First-principles data

RbEuSe2O8 (space group C2/m) was studied in r²SCAN, where its dE_g/dP equals 24.1 meV/GPa, its theoretical hydrostatic deformation potential of the gap (dE_g/dlnV) equals -0.33 eV, its theoretical dE_g^dir/d ln V equals -0.41 eV, its logarithmic volume derivative of the magnetic moment equals 0.00 and its bulk modulus (K) equals 13.9 GPa.